Computed values

crystal & symmetry & case & theory & result \\
\hline
titanium tantalum aluminum carbide Ti₂TaAlC₂ & P6₃mc & - & r2SCAN & density of states within about 0.4 eV of the Fermi level 0.314 states/eV per atom \\
BiSb₃Te₆ & Pm & 2D sheet, 2L & r2SCAN+D4 & electron affinity 4.21 eV \\
indium copper oxide InCu₇O₄ & P2/m & neutral O monovacancy (VO) (3-fold site), 24-atom simulation cell & HSE06 & calculated widest gap near the Fermi level 0.734 eV; calculated gap between filled and empty levels 0.734 eV \\
Ba4Se3S5 & P1 & Sb substituting for S (site 4 of 5), 1 in 15 & r2SCAN & substitution energy 1.84 eV \\